Simulation summary

Ga5P3As2 (Cm, monoclinic), neutral vacant As site (Va_{As}) (site 1 of 2), 30-atom host supercell, chemical potentials taken from the elemental phases
functional: DFT-PBEsol
remark: doubtful
defect formation energy: 2.82 eV

ZrHfSi2O8 (I-4m2, tetragonal), neutral O interstitial (O_{i}), 36-atom host supercell, chemical potentials taken from the elemental phases
functional: r2SCAN+rVV10
remark: doubtful: it includes the strain energy of another functional's geometry
defect formation energy: 2.18 eV

CrMoW2N4 (Cm, monoclinic), neutral vacant N site (Va_{N}) (next to 3 Cr and 3 W), 24-atom host supercell, chemical potentials taken from the elemental phases
functional: DFT (r2SCAN)
remark: doubtful: it includes the strain energy of another functional's geometry
defect formation energy: 1.78 eV

hexagonal perovskite rubidium nickel trichloride, neutral vacant Ni site (Va_{Ni}), 30-atom host supercell, chemical potentials taken from the elemental phases
functional: DFT-PBEsol
remark: doubtful
defect formation energy: 1.65 eV

Hf2CN (R-3m), neutral N vacancy, 32-atom cell, from the pure elements
functional: PET-OMAD-S (machine-learned potential)
defect formation energy: 3.94 eV

InPtY (P31m, trigonal), neutral vacant Pt site (Va_{Pt}) (next to 6 In and 3 Y), 27-atom host supercell, chemical potentials taken from the elemental phases
functional: DFT (r2SCAN)
defect formation energy: 1.98 eV

MoWS4 (P-6m2), neutral Mo-on-S antisite (next to 3 Mo), under -1% of biaxial strain in the (0001) plane, 24-atom cell, from the pure elements
functional: MACE-MPA-0 (machine-learned potential)
remark: doubtful: it includes the strain energy of another functional's geometry
defect formation energy: 4.19 eV

ThBaBr6 (Pmma, orthorhombic), neutral interstitial Cu atom (Cu_{i}), 32-atom host supercell, chemical potentials taken from the elemental phases
functional: SevenNet-l3i5 (machine-learned potential)
remark: doubtful: it includes the strain energy of another functional's geometry
defect formation energy: 1.33 eV

ZrSiC2 (P3m1, trigonal), neutral Zr antisite on the Si site (Zr_{Si}) (site 1 of 3), 36-atom host supercell, chemical potentials taken from the elemental phases
functional: DFT-PBE
defect formation energy: -0.76 eV

Mo2SeTe3 (P3m1), neutral Mo vacancy (next to 3 Se and 3 Te), 24-atom cell, from the pure elements
functional: rev-vdW-DF2
defect formation energy: 3.61 eV

Mg2TiGeO6 (R3), neutral Mg-on-Ge antisite, 40-atom cell, from the pure elements
functional: AM05
remark: doubtful: it includes the strain energy of another functional's geometry
defect formation energy: 2.27 eV

Ta2AgLiO6 (R3, rhombohedral), neutral vacant Ag site (Va_{Ag}), 40-atom host supercell, chemical potentials taken from the elemental phases
functional: DFT (LDA)
remark: doubtful: it includes the strain energy of another functional's geometry
defect formation energy: 1.01 eV